DFT results

[optB86b-vdW] TlAgS (thallium silver sulfide) in C2/m: calculated E_gap = 0.57 eV
[DD-RSH-CAM] K3BP2 in P42/mnm: calculated E_gap = 3.33 eV
[HSEsol] Rb2TlSb3 (rubidium thallium antimonide) in R3m: calculated E_gap = 0.82 eV
[HSE] CsSnF3 in R3m: calculated E_gap = 4.13 eV
[HSE] RbC2O2 in C2/m: calculated E_gap = 4.20 eV
[r²SCAN] Sn2IF3 in Cmcm: calculated E_gap = 2.81 eV
[HSE06+D3] KCuSe (potassium copper selenide) in P63/mmc: calculated E_gap = 1.59 eV
[HSE] ZnWO4 (zinc tungsten oxide) in P3121: calculated E_gap = 6.41 eV
[HSE] B3O3N in R32: calculated E_gap = 5.94 eV
[GGA-PBE] YNi3Si2 in P6/mmm: calculated E_gap = 0.00 eV
[HSE] Fr2BiNpO6 (francium bismuth neptunium oxide) in Fm-3m: calculated E_gap = 2.64 eV
[r²SCAN] hexagonal Laves phase YOs2: calculated E_gap = 0.00 eV [experiment: band gap = 0 eV (C14, a metal, no gap)]
[HSE] Lu(OH)3 in Pm: calculated E_gap = 6.05 eV
[HSE] CuFeF5 in P-1: calculated E_gap = 4.55 eV
[HSE] PbScSnF7 in P4/nmm: calculated E_gap = 1.17 eV
[HSE] AgPN2 in I-42d: calculated E_gap = 3.37 eV
[LDA] PbTiO3 (lead titanium oxide) in Pm-3m: calculated E_gap = 1.51 eV
[HSE] La3Pd3Bi4 in I-43d: calculated E_gap = 0.00 eV
[HSEsol] Ba3CaAs3 in R3c, no spin: calculated E_gap = 0.00 eV
[r²SCAN+U] KFe2F7 (potassium iron fluoride) in I4/mmm: calculated E_gap = 3.66 eV
[DD-r²SCANH with spin-orbit coupling] cubic double perovskite Ba2YBiO6: calculated E_gap = 4.94 eV
[HSE] KBS2O8 in C2: calculated E_gap = 7.88 eV
[HSE] SbBO3 in Pna21: calculated E_gap = 5.16 eV
[PBE0] Sr6Lu17AgO32 in Pm: calculated E_gap = 5.63 eV